Relaxed structures from a DFT study of Be on Si's site next to Sc on Si's site in SiC (P63mc); 4H polytype

They can include metastable forms, forms that only their symmetry keeps from distorting, and reference structures, such as a clean host or a free molecule. Many lattices were held, and may come from another functional. Learned potentials proposed many of the starting structures, and made any amorphous part.

A supercell with the defect (1 Be, 48 C, 1 Sc and 46 Si atoms, charge -1), relaxed in r2SCAN:
96
Lattice="9.2337 5.3311 0 -9.2337 5.3311 0 0 5.3311 10.0772" pbc="T T T"
Si -1.514 2.704 0.001
Si -6.173 5.319 0.009
Si -3.103 5.333 0
Si -0.013 5.42 0.019
Si -4.622 7.915 0.014
Si 1.519 8.027 0
Si 4.608 7.992 -0.001
Be -1.438 8.113 0.119
C -1.532 2.677 1.894
C 1.545 2.677 1.887
C -6.154 5.333 1.901
C -3.078 5.338 1.891
C 3.08 5.334 1.891
C -0.003 5.352 1.9
C -4.61 7.99 1.898
C -1.523 8.002 1.938
C 1.543 8.003 1.897
C 4.622 8 1.896
C 0.01 10.668 1.895
C 6.168 5.326 2.01
Si 0.007 1.777 2.511
Si -4.609 4.445 2.526
Si 4.632 4.449 2.526
Si -1.539 4.453 2.521
Si 1.54 4.454 2.517
Si -6.151 7.111 2.525
Si -3.041 7.122 2.52
Si -0.012 7.136 2.53
Si 3.079 7.111 2.516
Si 6.164 7.093 2.518
Si -1.531 9.758 2.536
Si 1.54 9.774 2.526
C -1.534 4.448 4.42
C 1.541 4.437 4.41
C -6.152 7.104 4.418
C -3.075 7.095 4.441
C 0.015 7.104 4.431
C 3.08 7.101 4.412
C 6.164 7.12 4.419
C -4.625 9.762 4.424
C -1.52 9.775 4.44
C 1.546 9.769 4.42
C 4.624 9.773 4.428
C 0.014 12.436 4.402
Si 0.01 5.331 5.041
Si 3.078 5.323 5.038
Si -7.69 7.995 5.041
Si -4.613 7.993 5.046
Si -1.529 7.999 5.038
Si 1.544 7.993 5.046
Si 4.617 7.988 5.027
Si 7.712 7.995 5.017
Si -3.075 10.662 5.021
Si 0.008 10.662 5.041
Si 3.078 10.66 5.041
Si -3.071 5.32 5.072
C 0.015 5.322 6.917
C -4.611 7.993 6.926
C -1.536 8.004 6.92
C 1.543 7.997 6.938
C 4.601 7.97 6.903
C -6.163 10.65 6.923
C -3.087 10.657 6.912
C 0.007 10.664 6.926
C 3.075 10.656 6.922
C -1.496 13.306 6.884
C 1.545 13.323 6.927
C 6.169 10.627 7.013
Si 6.177 8.766 7.525
Si -4.629 11.529 7.548
Si -1.547 11.548 7.532
Si -1.485 6.242 7.567
Si 1.543 6.218 7.565
Si -6.156 8.878 7.568
Si -3.076 8.884 7.557
Si 0 8.898 7.563
Si 3.086 8.884 7.556
Si 1.538 11.555 7.566
Si 4.592 11.559 7.581
Si 0.009 14.214 7.591
C -1.342 6.354 9.399
C -4.653 11.494 9.444
C -1.608 11.532 9.399
C 4.504 11.615 9.414
C -2.977 13.716 9.36
C 1.572 6.249 9.458
C -6.158 8.896 9.462
C -3.075 8.888 9.453
C 3.11 8.894 9.453
C 0.004 8.96 9.457
C 1.522 11.574 9.46
C 0.023 14.247 9.452
Sc 6.257 10.483 9.943
Si 1.55 8.029 10.076
Si -9.189 10.67 10.073
Si 3.073 10.689 10.075

A supercell with the defect (1 Be, 48 C, 1 Sc and 46 Si atoms, charge -1), relaxed in HSE06:
96
Lattice="9.2337 5.3311 0 -9.2337 5.3311 0 0 5.3311 10.0772" pbc="T T T"
Si -6.21 5.305 0.011
Si 3.078 5.363 -0.001
Si -0.043 5.474 0.019
Si -4.582 7.838 0.01
Si 1.533 8.034 0.001
Be -1.309 8.117 0.184
C -1.53 2.68 1.891
C 1.55 2.688 1.881
C -6.161 5.332 1.906
C -3.083 5.343 1.884
C 3.077 5.338 1.89
C -0.021 5.374 1.893
C -4.597 7.983 1.893
C 1.548 8.007 1.903
C 4.626 8.003 1.894
C 0.012 10.672 1.897
C 6.169 5.318 1.988
C -1.51 8.015 1.965
Si 0.012 1.78 2.503
Si -4.611 4.446 2.527
Si 4.632 4.446 2.519
Si -1.548 4.457 2.514
Si 1.535 4.463 2.507
Si -6.148 7.113 2.521
Si -3.032 7.122 2.531
Si -0.004 7.148 2.549
Si 3.083 7.116 2.518
Si 6.165 7.088 2.504
Si -1.529 9.769 2.548
Si 1.536 9.778 2.535
C 1.534 4.441 4.401
C -1.535 4.452 4.41
C -6.15 7.105 4.415
C 0.021 7.107 4.444
C 3.081 7.102 4.416
C 6.166 7.117 4.408
C -4.629 9.758 4.417
C -1.523 9.779 4.447
C 1.541 9.771 4.431
C 4.623 9.771 4.432
C 0.022 12.435 4.39
C -3.071 7.089 4.452
Si 0.008 5.333 5.043
Si 3.073 5.321 5.033
Si -7.689 7.998 5.033
Si -4.611 7.99 5.047
Si -1.527 8 5.046
Si 4.622 7.984 5.027
Si 7.721 7.997 4.987
Si -3.081 10.66 5.014
Si 0.002 10.669 5.047
Si 3.078 10.662 5.044
Si -3.07 5.309 5.087
Si 1.547 7.996 5.057
C -1.472 13.31 6.837
C 0.012 5.325 6.918
C -4.608 7.988 6.929
C -1.535 8 6.928
C 4.612 7.961 6.908
C -6.174 10.645 6.919
C -3.098 10.654 6.902
C -0.009 10.675 6.944
C 3.074 10.658 6.926
C 1.547 13.324 6.92
C 1.546 8.005 6.95
C 6.17 10.596 7.041
Si 6.217 8.71 7.514
Si -4.645 11.516 7.548
Si -1.576 11.576 7.502
Si -1.492 6.234 7.581
Si 1.537 6.222 7.569
Si -6.156 8.873 7.569
Si -3.074 8.884 7.555
Si -0.005 8.907 7.568
Si 3.101 8.886 7.558
Si 1.533 11.561 7.564
Si 4.596 11.552 7.589
Si 0.017 14.22 7.587
C -2.807 13.44 9.345
C -1.386 6.324 9.416
C -4.713 11.453 9.443
C 4.52 11.609 9.425
C -1.847 11.833 9.355
C 1.552 6.274 9.461
C -6.157 8.885 9.462
C -3.063 8.902 9.45
C 3.167 8.897 9.454
C -0.018 9.008 9.463
C 1.507 11.587 9.457
C 0.057 14.274 9.452
Sc 6.248 10.366 9.918
Si 0.04 5.355 10.072
Si -4.614 7.993 10.073
Si -1.518 8.025 10.074
Si 1.561 8.054 10.072
Si -3.149 10.67 10.068

A supercell with the defect (1 Be, 48 C, 1 Sc and 46 Si atoms, charge -1), relaxed in PBEsol:
96
Lattice="9.2337 5.3311 0 -9.2337 5.3311 0 0 5.3311 10.0772" pbc="T T T"
Si -1.517 2.713 0.004
Si -9.189 5.336 0
Si -6.174 5.318 0.011
Si -3.1 5.342 0
Si -0.019 5.428 0.018
Si 3.078 5.355 0
Si -4.627 7.92 0.016
Si 1.519 8.026 0.002
Si 4.614 7.99 0
Be -1.438 8.092 0.117
C -1.533 2.679 1.895
C 1.544 2.676 1.887
C -6.154 5.332 1.902
C -3.079 5.339 1.891
C 3.079 5.334 1.892
C -0.003 5.353 1.901
C -4.612 7.989 1.901
C -1.524 7.999 1.934
C 1.543 8.002 1.898
C 4.622 8 1.896
C 0.01 10.667 1.896
C 6.169 5.325 1.993
Si 0.006 1.778 2.51
Si -4.609 4.445 2.527
Si 4.633 4.449 2.522
Si -1.54 4.455 2.522
Si 1.539 4.453 2.516
Si -6.152 7.111 2.526
Si -3.043 7.121 2.521
Si -0.011 7.135 2.531
Si 3.08 7.11 2.516
Si 6.164 7.093 2.512
Si -1.531 9.757 2.531
Si 1.54 9.773 2.527
C -1.535 4.449 4.419
C 1.541 4.437 4.409
C -6.153 7.104 4.419
C -3.075 7.094 4.44
C 0.015 7.104 4.432
C 3.079 7.1 4.412
C 6.163 7.119 4.415
C -4.624 9.762 4.421
C -1.521 9.775 4.437
C 1.546 9.768 4.421
C 4.624 9.773 4.429
C 0.015 12.435 4.401
Si 0.01 5.331 5.04
Si 3.078 5.323 5.037
Si -7.691 7.995 5.042
Si -4.613 7.993 5.046
Si -1.53 8 5.036
Si 1.544 7.993 5.048
Si 4.617 7.988 5.025
Si 7.711 7.995 5.013
Si -3.075 10.663 5.018
Si 0.007 10.663 5.041
Si 3.079 10.66 5.042
Si -3.071 5.32 5.075
C 0.014 5.32 6.918
C -4.611 7.993 6.927
C -1.538 8.005 6.919
C 1.541 7.997 6.94
C 4.599 7.97 6.902
C -6.164 10.649 6.923
C -3.086 10.659 6.912
C 0.006 10.665 6.927
C 3.076 10.656 6.924
C -1.495 13.307 6.881
C 1.544 13.322 6.928
C 6.17 10.624 7.013
Si 6.176 8.765 7.525
Si -4.629 11.53 7.548
Si -1.547 11.551 7.537
Si -1.486 6.242 7.563
Si 1.542 6.217 7.565
Si -6.156 8.877 7.569
Si -3.077 8.887 7.558
Si -0.002 8.898 7.564
Si 3.085 8.884 7.557
Si 1.539 11.554 7.567
Si 4.595 11.557 7.583
Si 0.007 14.212 7.591
C -1.34 6.361 9.401
C -4.655 11.497 9.443
C -1.607 11.56 9.408
C 4.522 11.605 9.42
C -2.977 13.706 9.362
C 1.569 6.249 9.458
C -6.156 8.893 9.463
C -3.075 8.895 9.454
C 3.107 8.894 9.454
C 0.001 8.966 9.458
C 1.526 11.574 9.461
C 0.015 14.241 9.454
Sc 6.278 10.464 9.928
Si 1.545 8.031 10.075

A supercell with the defect (1 Be, 48 C, 1 Sc and 46 Si atoms, charge -1), relaxed in RPBE:
96
Lattice="9.2337 5.3311 0 -9.2337 5.3311 0 0 5.3311 10.0772" pbc="T T T"
Si -1.516 2.711 0.003
Si -6.174 5.317 0.01
Si -3.1 5.34 0
Si -0.018 5.428 0.019
Si 3.077 5.357 -0.001
Si -4.626 7.916 0.015
Si 1.518 8.027 0.001
Si 4.613 7.991 0
Be -1.435 8.092 0.117
C -1.533 2.679 1.895
C 1.544 2.677 1.886
C -6.154 5.333 1.902
C -3.079 5.339 1.891
C 3.08 5.334 1.892
C -0.003 5.353 1.901
C -4.611 7.99 1.9
C -1.524 8 1.931
C 1.543 8.002 1.898
C 4.622 8 1.896
C 0.009 10.667 1.895
C 6.169 5.326 2.003
Si 0.007 1.778 2.51
Si -4.609 4.445 2.527
Si 4.632 4.449 2.525
Si -1.54 4.455 2.522
Si 1.539 4.454 2.516
Si -6.152 7.111 2.526
Si -3.042 7.121 2.521
Si -0.012 7.136 2.531
Si 3.08 7.111 2.516
Si 6.163 7.094 2.515
Si -1.53 9.757 2.534
Si 1.54 9.773 2.527
C -1.535 4.449 4.419
C 1.541 4.437 4.408
C -6.153 7.105 4.418
C -3.075 7.094 4.44
C 0.015 7.104 4.431
C 3.079 7.1 4.411
C 6.163 7.121 4.417
C -4.625 9.762 4.422
C -1.52 9.775 4.438
C 1.546 9.769 4.42
C 4.624 9.773 4.428
C 0.015 12.435 4.401
Si 0.01 5.331 5.04
Si 3.077 5.323 5.037
Si -7.691 7.995 5.041
Si -4.613 7.993 5.046
Si -1.529 7.999 5.036
Si 1.544 7.993 5.047
Si 4.616 7.988 5.025
Si 7.712 7.996 5.013
Si -3.075 10.663 5.018
Si 0.008 10.663 5.041
Si 3.079 10.66 5.041
Si -3.071 5.32 5.075
C 0.015 5.32 6.917
C -4.611 7.993 6.927
C -1.538 8.005 6.919
C 1.541 7.997 6.94
C 4.599 7.97 6.902
C -6.164 10.649 6.923
C -3.086 10.659 6.911
C 0.007 10.665 6.927
C 3.076 10.656 6.923
C -1.494 13.307 6.881
C 1.544 13.323 6.927
C 6.17 10.624 7.014
Si 6.177 8.764 7.524
Si -4.63 11.53 7.548
Si -1.548 11.551 7.536
Si -1.486 6.241 7.564
Si 1.542 6.217 7.565
Si -6.156 8.877 7.569
Si -3.076 8.886 7.558
Si -0.002 8.898 7.564
Si 3.085 8.885 7.557
Si 1.539 11.555 7.567
Si 4.595 11.557 7.582
Si 0.007 14.213 7.591
C -1.34 6.359 9.4
C -4.655 11.494 9.443
C -1.608 11.559 9.407
C 4.518 11.607 9.419
C -2.973 13.7 9.36
C 1.57 6.25 9.457
C -6.157 8.893 9.462
C -3.075 8.893 9.454
C 3.11 8.894 9.453
C 0.002 8.966 9.458
C 1.525 11.575 9.461
C 0.013 14.241 9.455
Sc 6.274 10.464 9.938
Si 1.546 8.031 10.075
Si -9.188 10.667 10.075
